Computed values

monoclinic Ca4 Ni1 O5 in C2/m / r²SCAN / heat of formation -2.75 eV atom⁻¹
hexagonal zirconium dibromide (ZrBr₂) in P6₃/mmc / HSE06+D3 / heat of formation -1.49 eV atom⁻¹ [lab value: ZrBr2 (phase not stated): formation enthalpy -96.7 kcal/mol (298 K)]
hexagonal Na1 O2 Ta1 in P6₃/mmc / HSE / heat of formation -2.29 eV atom⁻¹
orthorhombic Ca1 Ge1 N2 in Pca2₁ / r²SCAN / heat of formation -0.81 eV atom⁻¹
tetragonal Cu2 Pb1 Si1 Te4 in I-42m / r²SCAN / heat of formation -0.13 eV atom⁻¹
trigonal Cd2 Mg6 S7 Se1 in P3m1 / r²SCAN / heat of formation -1.41 eV atom⁻¹
monoclinic Cu2 La1 O4 in C2/c / r2SCAN+U / heat of formation -1.87 eV atom⁻¹
triclinic Cl20 S30 Sn20 Te9 in P1 / r2SCAN+rVV10 / heat of formation -0.64 eV atom⁻¹
rhombohedral Ag1 Ga3 in R-3m / r²SCAN / heat of formation 0.07 eV atom⁻¹
trigonal Ba5 Ca1 P3 in P31m / r²SCAN / heat of formation -1.02 eV atom⁻¹
tetragonal B1 Be1 Cu2 S4 in I-42m / r²SCAN / heat of formation -0.58 eV atom⁻¹
NbWO5 in P4/n / r2SCAN+U / heat of formation -2.50 eV atom⁻¹